Computed values

silicon-I, gold-carbon pair (Au_{Si}–C_{i}), charge 0, spin 3/2, about Cs symmetry, nucleus: Si with 4 Si at 2.32 to 2.36 Å, 3.31 Å from the atom with the most spin, mean of 2 alike by HSE06 (remark: a state with opposed spins is lower; the ground state is unsure) => net spin within the atom's Voronoi cell 0.052 electrons, s contribution to the site's PAW-sphere spin magnetisation 0.007 electrons, p contribution to the site's PAW-sphere spin magnetisation 0.020 electrons, integrated d spin density inside the atomic PAW sphere 0.001 electrons
monoclinic hafnium oxide [P21/c, no. 14], vacancy-vacancy pair (V_{O}–V_{O}), charge +1, spin 1/2, on the O site with 4 Hf at a mean 2.20 Å and the O site with 3 Hf at a mean 2.08 Å, about C1 symmetry, nucleus: Hf with 6 O at 2.03 to 2.23 Å, 5.19 Å from the atom with the most spin by DD-PBE0 on HSE06 geometries => net spin within the atom's Voronoi cell 0.032 electrons
alpha-quartz silica, fluorine-vacancy pair (F_{O}–V_{Si}), charge 0, spin 1/2, about C1 symmetry, nucleus: Si with 4 O at 1.61 to 1.65 Å, 1.65 Å from the atom with the most spin by HSE06 => net spin within the atom's Voronoi cell -0.002 electrons, s contribution to the site's PAW-sphere spin magnetisation -0.005 electrons, p contribution to the site's PAW-sphere spin magnetisation -0.009 electrons, integrated d spin density inside the atomic PAW sphere 0.006 electrons
4H-silicon carbide [P63mc, no. 186], gallium-on-silicon substitution (Ga_{Si}), 4H polytype, charge 0, spin 1/2, on the hexagonal site of Si, about C1 symmetry, nucleus: Si with 4 C at 1.87 to 1.91 Å, 1.87 Å from the atom with the most spin by HSE06 => net spin within the atom's Voronoi cell 0.007 electrons, s contribution to the site's PAW-sphere spin magnetisation -0.002 electrons, p contribution to the site's PAW-sphere spin magnetisation 0.002 electrons, integrated d spin density inside the atomic PAW sphere 0.009 electrons
hafnon (hafnium silicate), germanium-on-hafnium substitution (Ge_{Hf}), charge -1, spin 1/2, about C2v symmetry, nucleus: Ge with 6 O at 2.07 to 2.20 Å, part of the defect and with the most spin by PBEsol on HSE06 geometries (remark: this charge is never the stable one) => net spin within the atom's Voronoi cell 0.411 electrons
C [Fd-3m], Mg on C's site, charge -1, spin 1/2, about C3v symmetry, nucleus: C with 4 C at 1.49 to 1.56 Å and 1 Mg at 2.55 Å, 1.49 Å from the atom with the most spin, mean of 3 alike by r²SCAN on HSE06 geometries => net spin within the atom's Voronoi cell 0.000 electrons
β-Si3N4 [P63/m], P on Si's site next to a vacancy of N, charge +1, spin 1/2, on the N site with 3 Si at a mean 1.74 Å, about C1 symmetry, nucleus: Si with 3 N at 1.73 to 1.75 Å, 2.96 Å from the atom with the most spin by r²SCAN on HSE06 geometries (remark: this charge is never the stable one) => net spin within the atom's Voronoi cell 0.193 electrons
IGZO (InGaZnO4) [P2/m, no. 10], fluorine interstitial (F_{i}), Ga and Zn ordered in rows, charge 0, spin 1/2, about Cs symmetry, nucleus: Zn with 4 O at 1.96 to 1.99 Å, 3.53 Å from the atom with the most spin, mean of 2 alike by HSE06 => net spin within the atom's Voronoi cell 0.004 electrons, s contribution to the site's PAW-sphere spin magnetisation -0.002 electrons, p contribution to the site's PAW-sphere spin magnetisation -0.001 electrons, integrated d spin density inside the atomic PAW sphere 0.006 electrons
sinoite (disilicon dinitride oxide), iron-on-silicon substitution (Fe_{Si}), charge -1, spin 5/2, about C1 symmetry, nucleus: Si with 1 O at 1.63 Å and 3 N at 1.67 to 1.74 Å, 2.99 Å from the atom with the most spin by r²SCAN on HSE06 geometries => net spin within the atom's Voronoi cell 0.017 electrons
rutile tin dioxide [P42/mnm, no. 136], tin monovacancy (V_{Sn}), charge -2, spin 1, about Ci symmetry, nucleus: Sn with 6 O at 1.93 to 2.12 Å, 2.1 Å from the atom with the most spin, mean of 2 alike by r²SCAN on HSE06 geometries (remark: this charge is never the stable one) => net spin within the atom's Voronoi cell -0.006 electrons